ωB97M-V//ωB97X-D3(BJ) predicts that gaseous MoF5(NCO) (name: pentafluoro(isocyanato)molybdenum) (remark: a structure keeps a stray imaginary mode) has a Mo 4d share of the extra electron's orbital in the relaxed anion of 61 %, a F 2p share of the extra electron's orbital in the relaxed anion of 22 %, a N 2p share of the extra electron's orbital in the relaxed anion of 5 %, a share of the extra electron's orbital in the relaxed anion that lies outside the free atoms' occupied shells of 6 % and a root-mean-square radius of the extra electron's orbital in the relaxed anion of 1.6 Å. r²SCAN + a Boltzmann size-effect model predicts that Ga2PtLi in Fm-3m, no. 225 ((111) single crystal, transport along [10-1], fully diffuse surface scattering (p = 0)) (remark: not checked against measurements; its bulk resistivity comes from a calculation that missed its lab check) has a thin-film resistivity at 295 K (5 nm thick) of 22.6 μΩ cm, a thin-film resistivity at 295 K (10 nm thick) of 16.4 μΩ cm and a thin-film resistivity at 295 K (20 nm thick) of 13.3 μΩ cm. HSE06-D3(BJ)//r²SCAN+rVV10 gives the reaction N-H* + SiH3(NSi2H6) → N-SiH2(NSi2H6)* + H2 on amorphous Si3N4, surface groups: 4.3 NH2/nm² + 4.3 NH/nm² (1.16 nm² of surface per supercell) (remark: r2SCAN+rVV10 missed its lab check on barriers; a lower path may exist; an unconfirmed saddle; its edge-sharing tetrahedra may be unusually reactive; one patch of a glass that a learned potential made; the slab has a lower form) an activation barrier (from the adsorbed state) of 1.01 eV and a transition-state energy (relative to the separated reactants) of 0.09 eV. TASK predicts that O vacancy in the vicinity of the a-In3GaZn2O8/a-Al2O3 interface (interface 2, depth 0.4 Å into a-Al2O3, CN(Al) = 2, CN(Zn) = 2) (remark: one site in one model; one charge is only metastable; a lower structure may be missing; the same calculation in HSE06 missed its lab check) has a transition level above valence band of amorphous In3GaZn2O8 (+2/+1) of 3.49 eV and a transition level above valence band of amorphous In3GaZn2O8 (+2/0) of 2.53 eV. B2GP-PLYP-D3(BJ)//ωB97X-D3(BJ) predicts that the gas-phase dissociative electron attachment e⁻ + Zr(NMe2)2(OH)2 → Zr(NMe2)2(OH)⁻ + OH (remark: not checked against measurements) has a thermochemical threshold energy at 0 K of 5.21 eV. optB88-vdW//r²SCAN+rVV10 predicts that the reaction O-H* + HfCl4 → O-HfCl3* + HCl at a full inhibitor layer of hexanethiol (bound by HexSH + OH* → C6H13S* + H2O; 4.2 per nm²), less one molecule per cell, on non-crystalline HfO2 with 6.7 surface OH groups per square nanometer (1.19 nm² of surface per supercell) (remark: not checked against measurements; one patch of a glass that a learned potential made) has a reaction energy (from the separated reactants to the adsorbed products) of -1.26 eV. r2SCAN predicts that the Ti-Ti pair (Ti on Mo's site) in Mo in Im-3m (108-site supercell, 3.14 Å apart, on lattice sites 3.15 Å apart, sharing 4 host neighbours) (remark: this method missed its lab check on indium's pairs in Cu and Ag) has a binding energy (positive if they attract) of -0.109 eV. HSE06 on r²SCAN geometries predicts that an O atom (bonded to 1 In, 1 Ga and 2 Zn at 1.87 to 2.22 Å) in amorphous In-Ga-Zn oxide (In:Ga:Zn = 2:2:1) (defect-free, quenched sample 7) (remark: such values missed their lab check; a learned potential made the glass) has a quadrupole coupling C_Q of ¹⁷O of 4.89 MHz. r2SCAN gives Ar(i) in AlN a distance from the Ar atom to its nearest neighbour, Al (charge +2) of 2.24 Å, a distance from the Ar atom to its nearest neighbour, N (charge +1) of 2.05 Å and a distance from the Ar atom to its nearest neighbour, Al (charge 0) of 2.06 Å. PW6B95-D3(BJ)//ωB97X-D3(BJ) predicts that an intermediate of the gas-phase ligand exchange IrCl(CO)3 + BH3 → IrH(CO)3 + BH2Cl (singlet, with both the old and the new bonds) (remark: not checked against measurements) has an enthalpy at 298 K relative to the separated reactants of -83.9 kJ/mol. r²SCAN+rVV10//rev-vdW-DF2 predicts that the reaction CHNH2* → CNH2* + H* on Si-terminated C54-TiSi2(111) (remark: the same calculation in rev-vdW-DF2 missed its lab check) has an activation barrier from the adsorbed reactant of 0.92 eV. ωB97M-V//ωB97X-D3(BJ) predicts that the gas-phase dissociation SnCp(OH)⁺ → Sn(OH) + Cp⁺ (remark: not checked against measurements) has a dissociation energy at 0 K of 2.96 eV. transition-state theory on ωB97M-V//r²SCAN+rVV10 gives the reaction O-H* + Si(nPr)Cl3 → O-Si(nPr)Cl2* + HCl (Si(nPr)Cl3 = trichloro(propyl)silane) on non-crystalline SiO2 with 4.1 surface OH groups per square nanometer (cell footprint 1.45 nm², gas pressure set to 10 Pa) (remark: not checked against measurements; one patch of a glass that a learned potential made; the slab has a lower form) a Arrhenius activation energy of desorption of the gaseous product (250 °C) of 0.35 eV and a log10 of the rate constant of desorption of the gaseous product in s⁻¹ (250 °C) of 11.7. transition-state theory on r²SCAN+rVV10 gives the reaction Si-C + H2O → Si-OH + H-C of one molecule with one Si-C bond in organosilicate glass (SiCOH) with CH2 as a quarter of its bridges (modelled as Si32C16O48H32) (at one 1.86 Å bond picked as typical, with the attacked Si bonded to 2 O and 2 C, and the leaving C to 2 H and 2 Si at angles of 108°, 110° and 118° to the bond) (remark: not checked against measurements; the glass is a bond-switching model; no tunnelling or back reaction) a log10 of the prefactor in s⁻¹ (including the zero-point term, 900 °C) of 12.1. PBE0-D3(BJ)//ωB97X-D3(BJ) predicts that the gas-phase dissociative ionization e⁻ + Al(MeCp)Me → Al(MeCp)⁺ + CH3 + 2 e⁻ (remark: not checked against measurements) has a thermochemical threshold energy at 0 K of 8.46 eV. r²SCAN+rVV10//rev-vdW-DF2 gives the reaction 1/2 [RuCl2(CO)3]2(g) + HCHO(g) → Ru(s) + 4 CO(g) + 2 HCl(g) (remark: this method missed its lab check, putting depositions too far uphill) an electronic reaction energy of 3.94 eV, a reaction free energy with each gas at 1 bar (200 °C) of 0.49 eV, a reaction free energy with each gas at 1 bar (300 °C) of -0.15 eV and a reaction free energy with each gas at 1 bar (400 °C) of -0.79 eV.